Calculated properties

ωB97X-D3(BJ) predicts that gaseous H3PO4⁺ (doublet, cation of: phosphoric acid) has a least positive OH fragment charge (Hirshfeld) of 0.10 e, a highest sum of Hirshfeld atomic charges within one OH group of 0.12 e, a Hirshfeld charge of the phosphorus atom of 0.69 e, a stockholder (Hirshfeld) charge on the O atom that carries no H of -0.02 e, a min. Hirshfeld spin on one OH group of 0.00 and a maximum Hirshfeld spin population on a single OH group of 0.08.